{"formula": "MnP-type nickel monosilicide(001) surface", "sg": "Pnma", "case": "11.0 Å thin film", "xc": "vdW-DF2", "average DOS within approximately ±0.2 eV of the Fermi level [states/eV per atom]": 0.491}
{"formula": "Cd7Se5Te2", "sg": "I-4m2", "xc": "r2SCAN", "a [Å]": 4.434, "c lattice constant [Å]": 43.55}
{"formula": "Ti8Si2CN3", "sg": "Cm", "xc": "LDA", "cell volume per atom [Å³/atom]": 11.7}
{"formula": "Ba2Na2SeSF2", "sg": "Imma", "xc": "HSE06", "ΔHf [eV/atom]": -2.51}
{"formula": "TiNbO4", "sg": "Pmma", "case": "neutral Nb vacancy, 24-atom cell", "xc": "r2SCAN", "average DOS within approximately ±0.4 eV of the Fermi level [states/eV per atom]": 0.105, "spin polarisation of the electronic states near the Fermi level [%]": -99.07, "total spin moment per cell [μB]": 1}
{"formula": "Hf2NbB6 (hafnium niobium boride)", "sg": "P6/mmm", "xc": "PBEsol", "ΔHf [eV/atom]": -0.98}
{"formula": "MoTlOI4", "sg": "P1", "case": "neutral antisite I on the Tl sublattice, 28-atom supercell, elemental reference states", "xc": "LDA", "remark": "not the ground state; doubtful: it includes the strain energy of another functional's geometry", "E_f [eV]": 0.94}
{"formula": "Nb-Co-Al compound NbCoAl", "sg": "I4mm", "xc": "HSE03", "average DOS within approximately ±0.4 eV of the Fermi level [states/eV per atom]": 0.375, "spin polarisation of the electronic states near the Fermi level [%]": -10.44, "maximum local spin moment [μB]": 1.715}
{"formula": "Ga4Al2PSb5", "sg": "P3m1", "case": "Ge substituting for Ga (site 4 of 4), 1 in 12", "xc": "r2SCAN", "remark": "doubtful", "maximum local spin moment [μB]": 0.041}
{"formula": "Na3LiWO5 (sodium lithium tungsten oxide)", "sg": "P-1", "case": "neutral antisite Na on the Li sublattice, 40-atom host supercell", "xc": "HSE06", "mean radial shift ⟨Δr⟩ of the defect's first neighbours (negative if inward) [Å]": 0.087, "largest displacement of a host atom [Å]": 0.128}
{"formula": "Mg6Ga2N (magnesium gallium nitride)", "sg": "Fm-3m", "case": "(111) surface, 19.8 Å thin film", "xc": "LDA", "average DOS within approximately ±0.2 eV of the Fermi level [states/eV per atom]": 0.405}
{"formula": "Ta3WS6Te2", "sg": "P1", "case": "Se substituting for S (next to 2 Ta and 1 W), 1-in-24 replacement", "xc": "PET-MAD-S 1.6 (machine-learned potential)", "remark": "doubtful: it includes the strain energy of another functional's geometry", "substitutional energy [eV]": 0.42}